DFT results

Calculations on Y2CF2 (space group P-3m1) with HSE03+SOC yield a calculated band gap of 1.8 eV. Calculations on a (11-20)-oriented rhombohedral FeNi2Pt2 surface (space group R3m) (5.3 Å film) with PBEsol yield a calculated band gap of 0.0 eV. Calculations on a (110)-oriented monoclinic Pb6S5Te surface (space group P2/m) (11.0 Å film) with HSEsol+SOC yield a calculated band gap of 0.9 eV. With r2SCAN, we obtain for the (010) surface of Cs2Pb2STe2 (space group C2/m) (10.5 Å film) a calculated band gap of 1.5 eV. Calculations on a (10-11)-oriented rhombohedral IrPt2Sn4 surface (space group R-3m) (10.9 Å film) with HSEsol yield a calculated band gap of 0.0 eV. Calculations on a (110)-oriented tetragonal Ru2TaTi3 surface (space group P4/mmm) (6.5 Å film) with HSE06 yield a calculated band gap of 0.0 eV. Calculations on a (110)-oriented tetragonal IrPtW2 surface (space group P4/mmm) (5.8 Å film) with r2SCAN yield a calculated band gap of 0.0 eV. With HSEsol, we obtain for a (11-20)-oriented trigonal ordered K1.5Na1.5Bi surface (space group P3m1) (11.3 Å film) a calculated band gap of 0.5 eV.